In the lab, SnO2 (P42/mnm) shows a band gap of 3.47 eV (298 K). rutile SnO2 [P42/mnm] was studied in HSE, where its calculated largest energy gap near the Fermi level equals 2.931 eV and its calculated energy gap between occupied and unoccupied states equals 2.931 eV.
A neutral H interstitial in orthorhombic Hf4BN2 [Cmcm] (42-atom cell, from the pure elements) was studied in PET-MAD-S 1.6 (machine-learned potential), where its formation energy equals -0.46 eV.